Formula; Symmetry; Method; Result
monoclinic CuCrZrS4; Cm; r2SCAN shifted to the HSE06 gap; "RI at 589 nm (vibration direction 16° from a) 3.54; n (λ = 589 nm, E at 24° to c) 3.75; refractive index along the b axis at 589 nm 3.77"
tetragonal Ca8Mg; I4/mmm; r²SCAN; electronic DOS at the Fermi energy 1.05 per eV per atom
Sc6AgAl5; Cmmm; r²SCAN; "reflectivity at 450 nm 52 %; reflectivity at 550 nm 56 %; reflectivity at 633 nm 59 %; reflectivity at 650 nm 59 %"
YAcFe2O6; Cm; r2SCAN+U; "effective mass of electrons normal to the (100) plane 4.5 mₑ; me* along c 22 mₑ"
orthorhombic Ba2ZnS3; Pnma; r2SCAN+rVV10 shifted to the HSE06 gap; "E_onset (direct absorption, α = 1/μm) 3.33 eV; computed E_onset − Eg 0.42 eV; E_onset (direct absorption, α = 10/μm) 4.35 eV; direct contribution to the absorption coefficient at 589 nm 0.00 per μm; maximum theoretical PV efficiency for a 0.5-micrometer-thick absorber (direct absorption only) 1.9 %"
monoclinic RbLiUBr5; C2/c; r2SCAN+U; effective mass of electrons 4.30 mₑ
hexagonal Dy3CoGaS7; P63; r²SCAN; "Ga–S nearest-neighbor distance 2.24 Å; Co–S nearest-neighbor distance 2.44 Å; Dy–S nearest-neighbor distance 2.74 Å"
tetragonal NaCmTiO4; P4/nmm; r²SCAN; "mean Bader effective charge QB of Na 0.89 e; mean net Bader charge per curium atom 2.10 e; mean Bader effective charge QB of Ti 2.27 e; mean Bader effective charge QB of O -1.32 e"
BaMg6Au3; P21/m; r²SCAN; "bare plasma frequency ωpl 3.76 eV; rms electron group velocity at EF 5.42 ×10⁵ m/s; ρ0λ product 20.4 ×10⁻¹⁶ Ω m²; minimum plasma energy ħω_p 2.65 eV; maximum plasma frequency 5.00 eV; best-axis ρλ 12.4 ×10⁻¹⁶ Ω m²"
orthorhombic CaMg3Cu; Cmmm; r²SCAN; "ε2 at 0.5 eV excluding the intraband (Drude) term 86; ε2 at 0.75 eV excluding the intraband (Drude) term 50; ε2 at 1 eV excluding the intraband (Drude) term 32; ε2 at 1.25 eV excluding the intraband (Drude) term 31; ε2 at 1.5 eV excluding the intraband (Drude) term 25; ε2 at 2 eV excluding the intraband (Drude) term 10"
monoclinic AgMo6Te6; C2/m; r2SCAN+rVV10; "width of the hyperbolic frequency range 0.00 eV; average interband contribution to Im(ε) in the 800–2500 nm range 6.1"
triclinic C9H5ClN2O2; P-1; r2SCAN+rVV10; ΔEf -0.1 eV atom⁻¹